Calculated properties

[r²SCAN-D4 on a saddle from the learned potential OrbMol-v2] the gas-phase ligand exchange Rh(CH2CHCH2)(CO)2 + Zn(C2H5)2 → Rh(C2H5)(CO)2 + Zn(CH2CHCH2)(C2H5) (remark: not checked against measurements; DFT didn't confirm this saddle): singlet transition-state energy without ZPE relative to the free reactants = 0.2 kJ/mol
[PW6B95-D3(BJ) on a saddle from the learned potential OrbMol-v2] gas-phase reaction HfI4 + SiH3OSiOSiH3 → Hf(SiI(OSiH3)2)I3, second reactant: a molecular model of a twofold Si, which is a silylene; surface modeled: silica (remark: not checked against measurements; DFT didn't confirm this saddle): singlet transition-state energy without ZPE relative to the free reactants = -87.8 kJ/mol
[PBE0-D3(BJ) on a saddle from the learned potential OrbMol-v2] gas-phase oxidative addition of CH4 to Pt(CH3)2 to form PtH(CH3)3 (remark: not checked against measurements; DFT didn't confirm this saddle): singlet transition-state energy without ZPE relative to the free reactants = 60.8 kJ/mol
[ωB97M-V on a saddle from the learned potential OrbMol-v2] gas-phase protolysis Ru(CH3)Cp(CO)2 + HCl → RuCpCl(CO)2 + CH4 (remark: not checked against measurements; DFT didn't confirm this saddle): electronic energy of the transition structure in step 2 of the 2-step singlet mechanism referenced to the isolated reactants = 58.9 kJ/mol